Calculated properties

Task: estimate the HSE06 result for the (10-11) surface of Ba2SeH2 in #164 (6.9 Å film).
Answer: ionization energy 4.09 eV

Task: estimate the rVV10 result for a neutral native Ge interstitial in GeFCl in #1 (36-atom cell) (remark: doubtful: a reported test of magnetic order or of stability may not show what is said of it).
Answer: largest shift of a host atom 1.576 Å

Task: estimate the MACE-MPA-0 (machine-learned potential) result for Au6Cu3Ga2 in #2 (remark: without LO-TO splitting).
Answer: top optical phonon 175 cm-1

Q: What does r²SCAN+SOC give for the (11-20) surface of KTO in #148 (10.9 Å film)?
A: The ionization energy is 6.78 eV.

Task: estimate the LDA result for the (001) surface of TiSi2-type RuAl2 (11.0 Å film).
Answer: work function 4.54 eV

Task: estimate the r2SCAN result for Cl-site F in La3Ga4Cl in #140 (1 in 4).
Answer: density of states within about 0.4 eV of the Fermi level 0.347 states/eV per atom

Q: What does HSE06 give for Al-site Sn in Mg3ZnAl3 in #176 (1 in 12) (remark: doubtful: it includes the strain energy of another functional's geometry)?
A: The substitution energy is 0.29 eV.

Q: What does BEEF-vdW give for Ca3Ni2Ga3 in #11?
A: The density of states within about 0.4 eV of the Fermi level is 0.630 states/eV per atom.

Q: What does LDA give for Ni2AgIn in #164?
A: The density of states within about 0.4 eV of the Fermi level is 0.896 states/eV per atom.

Q: What does PBEsol give for EuCrO3 in #62 (remark: not the ground state)?
A: The net moment is 1.80 μB/atom.

Q: What does MACE-MPA-0 (machine-learned potential) give for Ba-site La in Ba3Cr2S6 in #167 (1 in 12) (remark: not the ground state)?
A: The substitution energy is -0.72 eV.

Q: What does WC give for Nb4W3 in #12?
A: The calculated band gap is 0.00 eV.